Relaxed structures from a DFT study of the reaction O-Fe(iPr-amd)* + H2S → O-Fe(SH)* + HiPr-amd (co-reactant's ligand exchange; following O-H* + Fe(iPr-amd)2 → O-Fe(iPr-amd)* + HiPr-amd; the grafted Fe is bonded to one O and one OH of the surface; iPr-amd = N,N'-diisopropylacetamidinato) on α-cristobalite SiO2(101) with 4.9 single silanols per nm²

They can include metastable forms and reference structures, such as a clean host or a free molecule. Learned potentials proposed many of the starting structures, and made any amorphous part.

A slab (C8FeH34N2O64SSi32, net moment 4 μB), relaxed in r2SCAN+rVV10 with the first 40 atoms held:
142
Lattice="12.8567 0 0 -2.0524 12.6918 0 0 0 27.5" pbc="T T F"
H 7.08 2.814 6
H 3.353 5.987 6
H -0.375 9.16 6
H 8.755 12.333 6
H 1.73 0.184 6.474
H 10.859 3.357 6.474
H 7.132 6.53 6.474
H 3.405 9.703 6.474
O 5.86 1.102 7.332
O 2.133 4.275 7.332
O 11.262 7.448 7.332
O 7.535 10.621 7.332
Si 6.589 2.542 7.355
Si 2.862 5.715 7.355
Si -0.866 8.888 7.355
Si 8.264 12.061 7.355
Si 2.254 0.294 7.843
O 9.266 0.518 7.774
Si 11.383 3.467 7.843
O 5.539 3.691 7.774
Si 7.656 6.64 7.843
O 1.812 6.864 7.774
Si 3.929 9.813 7.843
O 10.942 10.037 7.774
O 0 2.816 7.898
O 9.129 5.989 7.898
O 5.402 9.162 7.898
O 1.675 12.335 7.898
Si 5.232 0.017 8.345
O 2.383 1.84 8.29
Si 1.505 3.19 8.345
O 11.512 5.013 8.29
Si 10.634 6.363 8.345
O 7.785 8.186 8.29
Si 6.907 9.536 8.345
O 4.058 11.358 8.29
O 7.806 2.577 8.414
O 4.078 5.75 8.414
O 0.351 8.923 8.414
O 9.48 12.096 8.414
Si 5.379 4.893 8.848
Si 9.106 1.72 8.851
O 10.407 2.676 8.865
O 6.679 5.851 8.864
Si 1.652 8.065 8.856
O 2.955 9.019 8.862
Si 10.776 11.237 8.852
O -0.776 12.19 8.865
O 5.231 0.672 9.822
O 1.535 3.816 9.831
O 10.66 6.997 9.827
O 6.927 10.179 9.825
O 5.202 4.311 10.343
O 10.534 10.664 10.342
O 8.92 1.146 10.352
O 1.482 7.485 10.356
O 0.083 2.131 11.232
O 9.211 5.315 11.234
O 5.481 8.505 11.238
O 1.757 11.662 11.194
Si 4.561 0.398 11.269
Si 0.868 3.55 11.272
Si 9.993 6.734 11.265
Si 6.267 9.921 11.265
O -0.156 4.759 11.601
O 8.965 7.933 11.604
O 5.239 11.109 11.629
O 3.559 1.601 11.666
Si 9.407 1.342 11.883
Si 5.671 4.521 11.876
Si 1.933 7.708 11.899
Si 11.071 10.832 11.862
O -0.32 10.197 11.998
O 10.874 0.727 12.128
O 7.14 3.912 12.145
O 5.795 6.089 12.248
O 3.41 7.103 12.181
O 9.514 2.903 12.283
O 2.045 9.264 12.285
O -1.67 12.392 12.273
O 5.756 0.433 12.37
Si 12.427 1.089 12.37
O 2.004 3.559 12.42
Si 8.688 4.285 12.379
O 11.149 6.747 12.396
Si 4.964 7.462 12.37
O 7.431 9.938 12.39
Si 1.199 10.657 12.365
Si -0.378 5.888 12.742
Si 8.75 9.067 12.74
Si 5.014 12.271 12.729
O 8.356 0.546 12.826
Si 3.349 2.739 12.808
O 4.608 3.763 12.818
O 0.886 6.891 12.83
O 10.032 10.043 12.833
O -0.21 1.781 13.831
O 8.921 4.982 13.839
O 5.249 8.138 13.842
O 1.353 11.366 13.763
H 6.184 8.131 14.103
H 0.671 1.671 14.215
H 9.835 4.952 14.157
O -0.721 5.162 14.163
O 8.371 8.343 14.157
O 4.691 11.58 14.19
O 3.061 2.136 14.275
H -0.35 4.283 14.299
H 8.741 7.465 14.306
H 5.059 10.697 14.314
H 6.882 1.71 14.57
H 3.753 1.686 14.818
H 5.791 3.066 14.863
Fe 2.471 11.685 15.215
C 6.535 2.416 15.324
H 3.938 8.808 15.414
H -1.126 12.269 15.386
H 7.388 3.031 15.616
S 2.783 9.355 15.866
N 4.835 0.834 16.13
H -0.279 10.003 16.187
C -1.245 12.568 16.431
H 7.426 0.105 16.535
H 0.925 0.961 16.494
C 5.959 1.686 16.526
N 1.131 12.188 16.77
H 10.6 12.312 16.753
C 3.824 0.611 17.012
H 3.202 9.401 17.142
C 7.029 0.851 17.228
H 5.605 2.449 17.231
C -0.377 10.351 17.218
C -0.188 11.86 17.277
H 7.858 1.476 17.57
H -1.367 10.071 17.583
H 3.416 2.589 17.722
H 0.37 9.838 17.828
H 6.612 0.329 18.093
C 3.492 1.575 18.116
H -0.295 12.177 18.324
H 2.555 1.316 18.6
H 4.279 1.578 18.874

A slab (C8FeH34N2O64SSi32, net moment 4 μB), relaxed in r2SCAN+rVV10 with the first 40 atoms held:
142
Lattice="12.8567 0 0 -2.0524 12.6918 0 0 0 27.5" pbc="T T F"
H 7.08 2.814 6
H 3.353 5.987 6
H -0.375 9.16 6
H 8.755 12.333 6
H 1.73 0.184 6.474
H 10.859 3.357 6.474
H 7.132 6.53 6.474
H 3.405 9.703 6.474
O 5.86 1.102 7.332
O 2.133 4.275 7.332
O 11.262 7.448 7.332
O 7.535 10.621 7.332
Si 6.589 2.542 7.355
Si 2.862 5.715 7.355
Si -0.866 8.888 7.355
Si 8.264 12.061 7.355
Si 2.254 0.294 7.843
O 9.266 0.518 7.774
Si 11.383 3.467 7.843
O 5.539 3.691 7.774
Si 7.656 6.64 7.843
O 1.812 6.864 7.774
Si 3.929 9.813 7.843
O 10.942 10.037 7.774
O 0 2.816 7.898
O 9.129 5.989 7.898
O 5.402 9.162 7.898
O 1.675 12.335 7.898
Si 5.232 0.017 8.345
O 2.383 1.84 8.29
Si 1.505 3.19 8.345
O 11.512 5.013 8.29
Si 10.634 6.363 8.345
O 7.785 8.186 8.29
Si 6.907 9.536 8.345
O 4.058 11.358 8.29
O 7.806 2.577 8.414
O 4.078 5.75 8.414
O 0.351 8.923 8.414
O 9.48 12.096 8.414
Si 5.379 4.893 8.85
Si 9.106 1.72 8.851
O 10.407 2.676 8.865
O 6.68 5.85 8.864
Si 1.651 8.064 8.854
O 2.955 9.018 8.863
Si 10.778 11.238 8.854
O -0.776 12.192 8.864
O 5.231 0.667 9.825
O 1.537 3.826 9.825
O 10.661 6.998 9.826
O 6.926 10.18 9.824
O 5.198 4.317 10.347
O 1.471 7.47 10.347
O 10.549 10.667 10.346
O 8.921 1.148 10.352
O 0.092 2.138 11.224
O 9.21 5.323 11.237
O 5.477 8.51 11.237
O 1.752 11.675 11.219
Si 4.565 0.406 11.276
Si 0.871 3.56 11.266
Si 9.994 6.74 11.266
Si 6.265 9.926 11.266
O -0.158 4.765 11.595
O 8.97 7.942 11.605
O 5.239 11.116 11.63
O 3.568 1.617 11.661
Si 9.41 1.347 11.883
Si 5.67 4.526 11.88
Si 1.931 7.701 11.884
Si 11.078 10.841 11.87
O -0.315 10.207 12.029
O 10.881 0.739 12.125
O 7.14 3.916 12.141
O 3.407 7.089 12.159
O 9.515 2.909 12.28
O 5.797 6.095 12.253
O 2.051 9.256 12.255
O -1.666 12.403 12.276
O 5.762 0.442 12.375
Si 12.433 1.101 12.366
O 2.012 3.582 12.407
Si 8.687 4.289 12.378
O 11.151 6.752 12.398
Si 4.955 7.463 12.362
O 7.428 9.939 12.391
Si 1.214 10.651 12.383
Si -0.377 5.89 12.74
Si 8.751 9.074 12.743
Si 5.018 12.277 12.734
O 8.363 0.548 12.825
Si 3.347 2.75 12.806
O 4.614 3.766 12.831
O 0.887 6.896 12.832
O 10.03 10.055 12.835
O -0.2 1.807 13.821
O 8.916 4.983 13.84
O 5.209 8.145 13.837
O 1.402 11.311 13.798
H 6.133 8.122 14.131
H 0.686 1.704 14.198
H 9.826 4.948 14.166
O -0.709 5.162 14.162
O 8.381 8.35 14.16
O 4.709 11.57 14.192
O 3.034 2.14 14.262
H -0.36 4.27 14.28
H 8.746 7.47 14.306
H 5.047 10.67 14.272
H 6.022 2.523 14.471
H 3.711 1.662 14.81
H 7.215 1.322 14.995
C 6.624 2.182 15.313
H 3.795 8.788 15.279
Fe 2.496 11.67 15.264
H -1.179 12.213 15.298
H 7.32 2.982 15.575
H 1.876 8.866 15.633
N 4.726 0.855 16.111
S 2.98 9.438 16.146
H -0.318 9.973 16.104
C -1.337 12.495 16.343
H 0.787 0.891 16.42
C 5.763 1.81 16.508
H 10.51 12.198 16.634
N 1.045 12.179 16.741
C 3.666 0.644 16.943
H 5.285 2.729 16.877
C -0.424 10.303 17.141
C -0.279 11.817 17.21
H 7.146 0.336 17.252
H 2.958 2.606 17.39
H -1.406 9.99 17.498
C 6.637 1.231 17.621
H 0.338 9.809 17.748
C 3.201 1.683 17.922
H 7.398 1.948 17.939
H -0.418 12.126 18.256
H 6.048 0.946 18.495
H 2.322 1.353 18.469
H 3.986 1.924 18.64

A slab (C8FeH34N2O64SSi32), relaxed in r2SCAN+rVV10 with the first 40 atoms held:
142
Lattice="12.8567 0 0 -2.0524 12.6918 0 0 0 27.5" pbc="T T F"
H 7.08 2.814 6
H 3.353 5.987 6
H -0.375 9.16 6
H 8.755 12.333 6
H 1.73 0.184 6.474
H 10.859 3.357 6.474
H 7.132 6.53 6.474
H 3.405 9.703 6.474
O 5.86 1.102 7.332
O 2.133 4.275 7.332
O 11.262 7.448 7.332
O 7.535 10.621 7.332
Si 6.589 2.542 7.355
Si 2.862 5.715 7.355
Si -0.866 8.888 7.355
Si 8.264 12.061 7.355
Si 2.254 0.294 7.843
O 9.266 0.518 7.774
Si 11.383 3.467 7.843
O 5.539 3.691 7.774
Si 7.656 6.64 7.843
O 1.812 6.864 7.774
Si 3.929 9.813 7.843
O 10.942 10.037 7.774
O 0 2.816 7.898
O 9.129 5.989 7.898
O 5.402 9.162 7.898
O 1.675 12.335 7.898
Si 5.232 0.017 8.345
O 2.383 1.84 8.29
Si 1.505 3.19 8.345
O 11.512 5.013 8.29
Si 10.634 6.363 8.345
O 7.785 8.186 8.29
Si 6.907 9.536 8.345
O 4.058 11.358 8.29
O 7.806 2.577 8.414
O 4.078 5.75 8.414
O 0.351 8.923 8.414
O 9.48 12.096 8.414
Si 5.38 4.894 8.848
Si 9.105 1.719 8.852
O 10.407 2.675 8.866
O 6.68 5.853 8.863
Si 1.651 8.065 8.855
O 2.955 9.018 8.862
Si 10.779 11.237 8.855
O -0.777 12.194 8.863
O 5.223 0.656 9.827
O 1.527 3.825 9.827
O 10.652 7.002 9.826
O 6.935 10.191 9.818
O 5.214 4.322 10.349
O 1.474 7.475 10.35
O 8.913 1.148 10.355
O 10.564 10.668 10.351
O 0.055 2.173 11.245
O 5.444 8.553 11.224
Si 6.252 9.957 11.249
Si 4.54 0.44 11.277
Si 0.849 3.586 11.267
O 9.191 5.354 11.257
Si 9.982 6.769 11.267
O 1.719 11.719 11.293
O 3.567 1.683 11.613
O -0.168 4.806 11.582
O 8.963 7.979 11.596
O 5.238 11.17 11.58
Si 9.397 1.362 11.886
Si 5.671 4.561 11.882
Si 1.927 7.727 11.887
Si 11.078 10.86 11.879
O 10.861 0.746 12.138
O -0.323 10.226 12.078
O 7.132 3.945 12.182
O 5.8 6.137 12.227
O 3.402 7.111 12.17
O 2.049 9.282 12.245
O 9.505 2.926 12.265
O -1.674 12.429 12.263
O 5.749 0.499 12.37
Si 12.413 1.117 12.377
O 1.987 3.612 12.413
Si 8.685 4.31 12.394
O 11.139 6.786 12.399
Si 4.948 7.498 12.353
O 7.403 9.967 12.386
Si 1.206 10.672 12.459
Si -0.388 5.923 12.734
Si 8.733 9.109 12.735
Si 4.998 12.313 12.695
O 8.339 0.58 12.842
Si 3.339 2.795 12.777
O 4.595 3.823 12.824
O 0.878 6.925 12.834
O 10.005 10.093 12.835
O -0.227 1.803 13.841
O 5.225 8.187 13.821
O 8.935 4.975 13.865
O 1.401 11.258 13.899
H 6.153 8.164 14.104
O 8.349 8.384 14.15
O 4.643 11.54 14.119
H 0.639 1.66 14.245
O 3.074 2.143 14.225
H 9.856 4.962 14.165
O -0.732 5.187 14.15
H 4.939 10.62 14.154
H -0.348 4.313 14.29
H 8.76 7.532 14.334
H 3.82 1.677 14.68
H 6.685 1.771 14.721
Fe 2.762 11.787 15.181
H 3.887 8.872 15.308
H -0.753 12.46 15.333
H 5.142 3.67 15.4
H 1.96 9.092 15.387
H 6.875 3.928 15.6
C 6.305 1.859 15.745
N 5.137 0.976 15.769
C 6.021 3.349 15.96
S 3.01 9.527 16.106
H 0.019 10.232 16.211
C 1.209 0.12 16.364
H 1.348 1.204 16.377
H 7.654 0.322 16.458
H 8.306 1.965 16.573
N 1.539 12.407 16.649
C 7.403 1.36 16.682
H -1.846 12.585 16.731
C 4.228 0.858 16.77
H 5.877 3.596 17.012
C -0.004 10.62 17.232
C 0.23 12.123 17.208
H 3.592 2.816 17.34
H 7.08 1.418 17.725
H -0.981 10.394 17.661
C 3.946 1.897 17.812
H 0.757 10.11 17.825
H 0.17 12.496 18.24
H 4.854 2.144 18.363
H 3.195 1.553 18.518

A slab (C8FeH34N2O64SSi32, net moment 4 μB), relaxed in r2SCAN+rVV10 with the first 40 atoms held:
142
Lattice="12.8567 0 0 -2.0524 12.6918 0 0 0 27.5" pbc="T T F"
H 7.08 2.814 6
H 3.353 5.987 6
H -0.375 9.16 6
H 8.755 12.333 6
H 1.73 0.184 6.474
H 10.859 3.357 6.474
H 7.132 6.53 6.474
H 3.405 9.703 6.474
O 5.86 1.102 7.332
O 2.133 4.275 7.332
O 11.262 7.448 7.332
O 7.535 10.621 7.332
Si 6.589 2.542 7.355
Si 2.862 5.715 7.355
Si -0.866 8.888 7.355
Si 8.264 12.061 7.355
Si 2.254 0.294 7.843
O 9.266 0.518 7.774
Si 11.383 3.467 7.843
O 5.539 3.691 7.774
Si 7.656 6.64 7.843
O 1.812 6.864 7.774
Si 3.929 9.813 7.843
O 10.942 10.037 7.774
O 0 2.816 7.898
O 9.129 5.989 7.898
O 5.402 9.162 7.898
O 1.675 12.335 7.898
Si 5.232 0.017 8.345
O 2.383 1.84 8.29
Si 1.505 3.19 8.345
O 11.512 5.013 8.29
Si 10.634 6.363 8.345
O 7.785 8.186 8.29
Si 6.907 9.536 8.345
O 4.058 11.358 8.29
O 7.806 2.577 8.414
O 4.078 5.75 8.414
O 0.351 8.923 8.414
O 9.48 12.096 8.414
Si 5.38 4.893 8.85
Si 9.107 1.719 8.853
O 10.407 2.678 8.864
O 6.679 5.852 8.863
Si 1.651 8.065 8.854
O 2.955 9.018 8.863
Si 10.777 11.237 8.853
O -0.777 12.191 8.864
O 5.23 0.662 9.825
O 1.522 3.827 9.826
O 10.657 7.004 9.825
O 6.929 10.182 9.823
O 5.208 4.32 10.349
O 10.544 10.656 10.34
O 8.937 1.147 10.358
O 1.472 7.48 10.35
O 9.191 5.351 11.244
O 5.455 8.543 11.246
Si 4.551 0.429 11.274
O 0.068 2.165 11.254
Si 0.855 3.582 11.27
Si 9.983 6.764 11.263
Si 6.258 9.949 11.262
O 1.731 11.702 11.252
O 3.564 1.656 11.628
O -0.165 4.797 11.594
O 8.962 7.971 11.594
O 5.249 11.162 11.602
Si 9.413 1.367 11.892
Si 5.669 4.544 11.884
Si 1.927 7.722 11.887
Si 11.071 10.845 11.862
O -0.325 10.204 12.028
O 10.876 0.756 12.172
O 7.136 3.934 12.167
O 5.793 6.118 12.24
O 3.4 7.105 12.166
O -1.666 12.411 12.24
O 9.518 2.934 12.263
O 2.05 9.279 12.254
O 5.749 0.469 12.375
Si 12.437 1.105 12.389
O 2.002 3.612 12.404
Si 8.686 4.309 12.383
O 11.137 6.777 12.398
Si 4.947 7.483 12.366
O 7.415 9.961 12.394
Si 1.194 10.662 12.403
Si -0.387 5.921 12.739
Si 8.74 9.095 12.74
Si 5.013 12.307 12.719
O 8.344 0.595 12.837
Si 3.338 2.775 12.787
O 4.605 3.789 12.828
O 0.876 6.926 12.834
O 10.017 10.076 12.834
O 5.203 8.156 13.845
O 1.351 11.297 13.835
O -0.16 1.762 13.858
O 8.925 4.986 13.851
H 6.128 8.133 14.138
H 0.746 1.693 14.194
O 3.038 2.134 14.231
H 9.841 4.962 14.166
O -0.726 5.201 14.164
O 8.367 8.365 14.153
H 5.033 10.674 14.237
O 4.695 11.574 14.161
H -0.323 4.342 14.327
H 8.756 7.498 14.314
H 6.482 1.817 14.57
H 3.78 1.692 14.742
Fe 2.531 11.783 15.197
H 3.767 8.867 15.284
H 5.043 3.741 15.425
H 6.791 3.97 15.39
C 6.213 1.911 15.628
H 1.86 9.016 15.657
N 5.033 1.047 15.765
C 5.984 3.409 15.865
H -1.045 12.639 16.054
H 7.616 0.36 16.2
H 8.292 1.995 16.229
S 2.987 9.543 16.163
C 7.4 1.401 16.443
H -0.082 10.394 16.755
C 4.267 0.94 16.881
H 5.987 3.667 16.924
N 1.496 12.532 16.863
H 1.342 1.394 17.015
C 1.171 0.317 17.07
H 7.2 1.471 17.515
H 3.812 2.906 17.579
H 0.265 0.139 17.653
C 0.324 12.293 17.681
C 0.075 10.794 17.761
C 4.211 1.969 17.971
H 0.924 10.28 18.214
H 5.208 2.179 18.356
H -0.815 10.579 18.355
H 0.476 12.668 18.704
H 3.582 1.641 18.796

A slab (C8FeH34N2O64SSi32, net moment 4 μB), relaxed in r2SCAN+rVV10 with the first 40 atoms held:
142
Lattice="12.8567 0 0 -2.0524 12.6918 0 0 0 27.5" pbc="T T F"
H 7.08 2.814 6
H 3.353 5.987 6
H -0.375 9.16 6
H 8.755 12.333 6
H 1.73 0.184 6.474
H 10.859 3.357 6.474
H 7.132 6.53 6.474
H 3.405 9.703 6.474
O 5.86 1.102 7.332
O 2.133 4.275 7.332
O 11.262 7.448 7.332
O 7.535 10.621 7.332
Si 6.589 2.542 7.355
Si 2.862 5.715 7.355
Si -0.866 8.888 7.355
Si 8.264 12.061 7.355
Si 2.254 0.294 7.843
O 9.266 0.518 7.774
Si 11.383 3.467 7.843
O 5.539 3.691 7.774
Si 7.656 6.64 7.843
O 1.812 6.864 7.774
Si 3.929 9.813 7.843
O 10.942 10.037 7.774
O 0 2.816 7.898
O 9.129 5.989 7.898
O 5.402 9.162 7.898
O 1.675 12.335 7.898
Si 5.232 0.017 8.345
O 2.383 1.84 8.29
Si 1.505 3.19 8.345
O 11.512 5.013 8.29
Si 10.634 6.363 8.345
O 7.785 8.186 8.29
Si 6.907 9.536 8.345
O 4.058 11.358 8.29
O 7.806 2.577 8.414
O 4.078 5.75 8.414
O 0.351 8.923 8.414
O 9.48 12.096 8.414
Si 5.38 4.893 8.85
Si 9.107 1.719 8.853
O 10.406 2.678 8.864
O 6.679 5.852 8.863
Si 1.651 8.065 8.854
O 2.955 9.018 8.863
Si 10.777 11.237 8.853
O -0.777 12.192 8.864
O 5.229 0.662 9.825
O 1.522 3.827 9.825
O 10.657 7.004 9.824
O 6.929 10.183 9.822
O 5.208 4.32 10.349
O 10.546 10.655 10.34
O 8.937 1.147 10.358
O 1.472 7.483 10.352
O 9.186 5.353 11.241
O 5.452 8.543 11.241
O 1.726 11.703 11.249
Si 4.548 0.429 11.273
O 0.061 2.17 11.254
Si 0.852 3.585 11.268
Si 9.98 6.766 11.262
Si 6.255 9.95 11.26
O 3.561 1.656 11.628
O -0.166 4.802 11.589
O 8.96 7.973 11.592
O 5.246 11.162 11.6
Si 9.409 1.368 11.893
Si 5.665 4.545 11.885
Si 1.924 7.726 11.889
Si 11.068 10.848 11.863
O -0.328 10.209 12.038
O 10.872 0.759 12.179
O 7.133 3.937 12.172
O 5.787 6.119 12.241
O 3.396 7.111 12.171
O -1.671 12.415 12.237
O 9.513 2.936 12.262
O 2.046 9.282 12.26
O 5.745 0.466 12.376
Si 12.433 1.109 12.39
O 1.998 3.613 12.403
Si 8.683 4.313 12.382
O 11.133 6.777 12.398
Si 4.945 7.486 12.364
O 7.41 9.96 12.393
Si 1.192 10.668 12.406
Si -0.391 5.923 12.737
Si 8.736 9.097 12.738
Si 5.01 12.306 12.718
O 8.338 0.596 12.836
Si 3.333 2.775 12.787
O 4.601 3.789 12.827
O 0.872 6.929 12.835
O 10.012 10.08 12.833
O 8.928 4.992 13.848
O 5.205 8.164 13.84
O 1.36 11.309 13.835
O -0.157 1.765 13.859
H 6.129 8.138 14.135
H 0.753 1.703 14.187
O 3.029 2.135 14.231
H 9.844 4.965 14.161
O -0.73 5.198 14.16
O 8.363 8.365 14.151
H 5.026 10.665 14.229
O 4.696 11.569 14.16
H -0.323 4.34 14.323
H 8.755 7.501 14.315
H 6.44 1.873 14.509
H 3.772 1.697 14.746
H 3.729 8.847 15.229
Fe 2.541 11.792 15.199
H 6.745 4.023 15.335
H 5.003 3.766 15.443
C 6.209 1.952 15.578
H 1.825 9.018 15.616
N 5.047 1.07 15.749
C 5.967 3.444 15.839
H 7.652 0.416 16.088
H 8.309 2.058 16.097
S 2.965 9.514 16.127
H 1.021 0.068 16.26
C 7.433 1.453 16.344
H -0.092 10.453 16.779
C 4.328 0.945 16.892
H 6.012 3.694 16.899
N 1.561 12.533 16.893
C 1.269 0.383 17.277
H 1.476 1.455 17.258
H 7.276 1.516 17.423
H 3.888 2.894 17.649
C 0.133 10.798 17.792
C 0.432 12.29 17.771
H 0.399 0.21 17.915
C 4.317 1.955 18.002
H 0.984 10.232 18.174
H 5.331 2.17 18.337
H -0.731 10.585 18.423
H 0.661 12.603 18.799
H 3.737 1.605 18.852

A slab (C8FeH32N2O64Si32, net moment 4 μB), relaxed in r2SCAN+rVV10 with the first 40 atoms held:
139
Lattice="12.8567 0 0 -2.0524 12.6918 0 0 0 27.5" pbc="T T F"
H 7.08 2.814 6
H 3.353 5.987 6
H -0.375 9.16 6
H 8.755 12.333 6
H 1.73 0.184 6.474
H 10.859 3.357 6.474
H 7.132 6.53 6.474
H 3.405 9.703 6.474
O 5.86 1.102 7.332
O 2.133 4.275 7.332
O 11.262 7.448 7.332
O 7.535 10.621 7.332
Si 6.589 2.542 7.355
Si 2.862 5.715 7.355
Si -0.866 8.888 7.355
Si 8.264 12.061 7.355
Si 2.254 0.294 7.843
O 9.266 0.518 7.774
Si 11.383 3.467 7.843
O 5.539 3.691 7.774
Si 7.656 6.64 7.843
O 1.812 6.864 7.774
Si 3.929 9.813 7.843
O 10.942 10.037 7.774
O 0 2.816 7.898
O 9.129 5.989 7.898
O 5.402 9.162 7.898
O 1.675 12.335 7.898
Si 5.232 0.017 8.345
O 2.383 1.84 8.29
Si 1.505 3.19 8.345
O 11.512 5.013 8.29
Si 10.634 6.363 8.345
O 7.785 8.186 8.29
Si 6.907 9.536 8.345
O 4.058 11.358 8.29
O 7.806 2.577 8.414
O 4.078 5.75 8.414
O 0.351 8.923 8.414
O 9.48 12.096 8.414
Si 5.381 4.896 8.849
Si 9.107 1.719 8.852
O 10.407 2.676 8.865
O 6.681 5.852 8.862
Si 1.649 8.062 8.852
O 2.952 9.019 8.862
Si 10.779 11.236 8.854
O -0.777 12.194 8.863
O 5.222 0.655 9.832
O 1.521 3.822 9.828
O 10.654 7.007 9.823
O 6.928 10.192 9.819
O 1.461 7.447 10.332
O 10.574 10.655 10.346
O 8.927 1.144 10.355
O 5.216 4.336 10.354
O 9.195 5.353 11.245
O 5.447 8.54 11.214
Si 4.535 0.441 11.279
O 0.051 2.173 11.256
Si 0.841 3.588 11.267
Si 9.981 6.772 11.262
Si 6.251 9.943 11.253
O 1.693 11.729 11.281
O 3.57 1.683 11.639
O -0.177 4.804 11.584
O 8.958 7.977 11.592
O 5.231 11.15 11.6
Si 9.4 1.362 11.89
Si 5.673 4.579 11.888
Si 1.929 7.703 11.863
Si 11.074 10.853 11.878
O 3.402 7.088 12.131
O -0.327 10.218 12.1
O 10.862 0.751 12.17
O 7.134 3.955 12.182
O 2.055 9.27 12.171
O -1.671 12.424 12.243
O 9.501 2.928 12.262
O 5.805 6.147 12.255
O 5.729 0.458 12.392
Si 12.42 1.111 12.388
O 1.983 3.616 12.41
Si 8.69 4.316 12.387
O 11.135 6.79 12.395
Si 4.937 7.505 12.36
O 7.403 9.958 12.388
Si 1.214 10.64 12.415
Si -0.392 5.929 12.732
Si 8.731 9.101 12.739
Si 5.004 12.294 12.712
O 8.328 0.584 12.831
Si 3.338 2.813 12.788
O 4.598 3.831 12.825
O 0.879 6.921 12.822
O 10.001 10.093 12.831
O 5.157 8.223 13.813
O -0.19 1.769 13.86
O 8.95 4.985 13.853
O 1.477 11.199 13.868
H 9.873 4.976 14.148
H 0.711 1.703 14.204
O 3.07 2.187 14.249
O -0.747 5.204 14.151
H 6.063 8.186 14.151
O 8.372 8.377 14.156
H 4.846 10.629 14.228
O 4.659 11.576 14.162
H 6.489 2.303 14.302
H -0.318 4.362 14.335
H 8.766 7.515 14.325
H 3.862 1.876 14.769
Fe 2.624 12.129 14.979
H 6.767 4.427 15.262
C 6.392 2.313 15.393
H 5.058 4.032 15.478
H 7.975 0.85 15.65
H 8.531 2.529 15.613
N 5.318 1.346 15.655
C 6.071 3.761 15.777
C 7.737 1.866 15.965
H 0.557 10.444 16.719
H 1.442 0.03 16.786
H 6.182 3.94 16.847
C 4.801 1.064 16.861
N 2.078 12.61 16.852
H 7.738 1.895 17.057
C 0.963 10.657 17.711
C 1.882 0.21 17.77
H 1.913 10.129 17.811
H 2.022 1.286 17.886
H 4.343 2.854 17.927
C 1.159 12.157 17.879
C 4.917 1.937 18.074
H 5.952 2.228 18.242
H 0.269 10.269 18.458
H -0.875 12.561 18.532
H 1.585 12.338 18.877
H 4.545 1.434 18.963
